Computed values

trigonal C$_2$In$_3$La$_9$ [P-3m1, no. 164]
functional: r2SCAN
d$_{NN}$(La–C): 2.46 Å
d$_{NN}$(La–In): 3.67 Å

LiHgSnI3 [P21/m]
functional: r²SCAN+rVV10
d$_{NN}$(Li–I): 2.82 Å
d$_{NN}$(Sn–I): 3.12 Å
d$_{NN}$(Li–Hg): 3.27 Å

triclinic CsNiSe$_3$Th [P-1, no. 2]
functional: r²SCAN+rVV10
distance between nearest nickel atoms: 2.40 Å
d$_{NN}$(Ni–Se): 2.41 Å
d$_{NN}$(Th–Se): 2.82 Å
d$_{NN}$(Cs–Se): 3.50 Å

orthorhombic Co$_2$NbSc$_2$ [Immm, no. 71]
functional: r2SCAN
distance between nearest cobalt atoms: 2.24 Å
d$_{NN}$(Nb–Co): 2.42 Å
d$_{NN}$(Sc–Co): 2.82 Å